First-principles data

According to r²SCAN (VASP, relaxed, force limit: 0.01), the Se_Si defect coordinated to 4 Ti and 2 Si at site 3 in plane 1 of Si/a-Ti0.50Si0.50 junction sample 14 has a segregation energy from the bulk of -1.52 eV, a shift of the electron barrier of -0.0209 eV and a volume added by the dopant of 3.56 Å³.
At the the mean of r²SCAN and BEEF-vdW level, O/Th(111) shows a O adsorption energy at 1/4 ML of -5.42 eV, a O adsorption energy from 1/4 to 1/2 ML of -5.37 eV, a O adsorption energy from 1/2 to 1 ML of -5.38 eV, a change in work function at 1/4 ML of 0.00 eV, a upright O vibration at 1/4 ML of 350 cm⁻¹ and an energy of swapping the top two layers under oxygen of 0.00 eV/atom.
At the PET-MAD (a learned potential) level, O hopping along Ge(for Si⁴⁺)-CH2(for O)-Si⁴⁺ in amorphous SiO2, model G (across 21: Si-O-Si 130°) shows an energy change in the hop of -0.980 eV and a migration barrier of 2.14 eV.
At the r²SCAN level, Mo Σ5(310) GB + S_i (site 1) + S_i (site 2) shows a segregation energy per defect of -2.45 eV, an excess volume of 1.89 Å and a specific resistance of 2.292 fΩ m².
At the r²SCAN (VASP, relaxed) level, the In-doped Si0.5Ge0.5/a-Ti0.50(Si,Ge)0.50 junction (wide sample 9, dopant on Si site 2 in plane 1, next to 1 Ti + 1 Ge + 3 Si) shows a segregation energy from the bulk of -0.939 eV, a shift of the electron barrier of 0.0309 eV and a volume added by the dopant of 6.05 Å³.
According to a tunnelling model on r²SCAN (VASP, relaxed, force limit: 0.01), substitutional Sb on Si site 6 (4 Ti, 1 Ge and 1 Si neighbors) in the amorphous Ti0.50(Si,Ge)0.50 contact layer on Si0.5Ge0.5 (sample 12) has a log10 of the contact resistivity in Ω cm² of -8.75.
According to HSE06 + spin-orbit coupling, P_Ge on the film side of the a-Ti0.50(Si,Ge)0.50/Si0.5Ge0.5 contact (sample 4, site 3, neighbors: 4 Ti + 2 Ge + 1 Si) has a segregation energy from the bulk of -1.37 eV and a shift of the electron barrier of -0.0799 eV.
According to a tunnelling model on HSE06 + spin-orbit coupling, the Al_Ge defect coordinated to 2 Ni and 2 Ge at site 4 in plane 1 of Ge/a-Ni0.50Ge0.50 junction sample 3 has a log10 of the contact resistivity in Ω cm² of -9.20.
According to r²SCAN (VASP, relaxed, spin orbit: False), Sb for Si in the film (site 1, with 2 Ti and 2 Si as neighbours) at a contact of amorphous Ti0.50Si0.50 on Si, sample 12 has a segregation energy from the bulk of -1.12 eV, a shift of the electron barrier of -0.0765 eV and a volume added by the dopant of 10.3 Å³.
At the BEEF-vdW (VASP, free layers: 2, k points: 12, layers: 4) level, oxygen on a monolayer of Ir on Pt on Ir(111) shows a O adsorption energy at 1/4 ML of -1.81 eV, a O adsorption energy from 1/4 to 1/2 ML of -1.37 eV, a O adsorption energy from 1/2 to 1 ML of -0.304 eV, a change in work function at 1/4 ML of 0.21 eV and a upright O vibration at 1/4 ML of 493 cm⁻¹.
At the r²SCAN (VASP, relaxed) level, In for Si in plane 3 (site 1, with 4 Si as neighbours) at a contact of amorphous Ti0.50Si0.50 on Si, sample 7 shows a segregation energy from the bulk of -0.7 eV, a shift of the electron barrier of 0.386 eV and a volume added by the dopant of 7.93 Å³.
At the the mean of r²SCAN and BEEF-vdW level, an O adlayer on a monolayer Ni film on Cu(111) under an imposed strain of -2% (remark: may be unconverged) shows a change in work function at 1/4 ML of 0.74 eV.
According to PET-MAD (a learned potential, unrelaxed), As for Si in plane 1 (site 6, with 4 Ti and 3 Si as neighbours) at a contact of amorphous Ti0.50Si0.50 on Si, wide sample 1 has a segregation energy from the bulk of 0.0457 eV.
At the r²SCAN (VASP, relaxed) level, the Ga_Si defect coordinated to 2 Ti and 4 Si at site 3 in plane 1 of Si/a-Ti0.33Si0.67 junction sample 2 shows a segregation energy from the bulk of -1.10 eV, a shift of the electron barrier of 0.0569 eV and a volume added by the dopant of -2.62 Å³.
At the r²SCAN level, Cu Σ3(110) twist GB with C_i at site 1 shows a segregation energy per defect of -0.597 eV, a boundary energy of 0.469 J/m², an excess volume of 0.361 Å and a specific resistance of 0.5075 fΩ m².
According to r²SCAN (VASP, on a learned potential's structure, coarse mesh), a (10-14) ruthenium grain boundary (form 2) containing a monovacancy on the spacious lattice site has a segregation energy per defect of -0.885 eV and a boundary energy of 3.07 J/m².
According to PET-MAD (a learned potential), the Si diffusion step along Si⁰–Si³⁺–O in SiO2/Si(001) interface model A (entry 1, d(Si–Si) = 2.39 Å, ∠Si–O–Si = 118°) at strain ε = +6.0% has an energy change in the hop of 2.23 eV and a migration barrier of 2.32 eV.
According to r²SCAN (CP2K, on a learned potential's structure), the Ru (10-13) grain boundary (structure 2) with interstitial S at site 1 and substitutional S at the loose site has a specific resistance of 0.7683 fΩ m².
According to r²SCAN (VASP, relaxed), a substitutional B dopant on the Si site with 6 Ti and 3 Si neighbours (site 10) in an amorphous Ti0.33(Si,Ge)0.67 contact layer on Si0.5Ge0.5 (sample 2) has a segregation energy from the bulk of -0.255 eV, a shift of the electron barrier of 0.0337 eV and a volume added by the dopant of -2.65 Å³.
According to PET-MAD (a learned potential), the Ir Σ11(113) grain boundary with H at interstitial site 2 and Cl substituted at the tight site has a segregation energy per defect of -0.693 eV, a boundary energy of -1.35 J/m² and an excess volume of 1.62 Å.
At the PET-MAD (a learned potential) level, a Σ13(510) boundary in tungsten decorated with sulfur at interstitial void 1 shows a segregation energy per defect of -3.38 eV and an excess volume of 0.491 Å.
According to PET-MAD (a learned potential, unrelaxed), substitutional S on Si site 6 of plane 4, with 4 Si nearest neighbors, in wide sample 8 of an amorphous Ti0.50Si0.50 contact to Si has a segregation energy from the bulk of -0.422 eV.
At the r²SCAN level, substitutional As on Si site 1 (1 Ge and 3 Si neighbors) in layer 1 of the a-Ti0.33(Si,Ge)0.67/Si0.5Ge0.5 interface (sample 3) shows a volume added by the dopant of 1.32 Å³, an energy left once the dopant is taken out of 0.00037 eV and a volume change left once the dopant is taken out, in size of 0.13 Å³.
According to PET-MAD (a learned potential), a Σ9(114) grain boundary in Mo with substitutional O at the tight site has a segregation energy per defect of -2.13 eV, a boundary energy of 0.229 J/m² and an excess volume of 0.551 Å.
According to the mean of r²SCAN and BEEF-vdW, O2 on O(1/4 ML)/Rh(1 ML)/Ir(111) has a O2 dissociation barrier of 0.00 eV, a O2 dissociative adsorption energy of -2.84 eV and a work function before O2 arrives of 5.74 eV.
According to r²SCAN (VASP, on a learned potential's structure), the oxygen diffusion step around site 23 (Si–O–Si = 151° and 169°) of (001)Si/SiO2 interface model B, following NH–Si(IV)–SiH2 with NH and SiH2 on O sites has an energy change in the hop of -4.15 eV and a migration barrier of 0.986 eV.
At the PET-MAD (a learned potential, unrelaxed) level, the selenium impurity occupying silicon site 1 in plane 3, surrounded by 4 Si, at an amorphous Ni0.50Si0.50 contact on silicon (sample 3) shows a segregation energy from the bulk of -0.4 eV.
At the r²SCAN level, a Σ7(123) grain boundary in Mo with S in hole 1 and O for its tight atom, in a 2-fold cell shows a segregation energy per defect of -2.21 eV, a boundary energy of 0.116 J/m², an excess volume of 0.767 Å and a specific resistance of 1.016 fΩ m².
According to PET-MAD (a learned potential), B hopping along Si³⁺-O-Ga(for Si⁴⁺) at a rough Si(001)/SiO2 interface (across 28: Si-O-Si 163°) at +0.4% strain has an energy change in the hop of 0.0961 eV and a migration barrier of 1.27 eV.
According to a tunnelling model on r²SCAN (VASP, relaxed), C for Ge in the film (site 24, with 7 Ti as neighbours) at a contact of amorphous Ti0.50(Si,Ge)0.50 on Si0.5Ge0.5, wide sample 6 has a log10 of the contact resistivity in Ω cm² of -8.90.
At the PET-MAD (a learned potential) level, a Σ5(210) grain boundary in rhodium with one fluorine atom in interstitial position 1 and another replacing the host atom at the large-volume site shows a segregation energy per defect of -2.06 eV and an excess volume of 1.48 Å.
At the PET-MAD (a learned potential) level, the O/Mg(1 ML)/Cd/Mg(0001) system subjected to -4.5% strain shows a O adsorption energy at 1/4 ML of -5.22 eV, a O adsorption energy from 1/4 to 1/2 ML of -5.42 eV, a O adsorption energy from 1/2 to 1 ML of -5.28 eV and a upright O vibration at 1/4 ML of 226 cm⁻¹.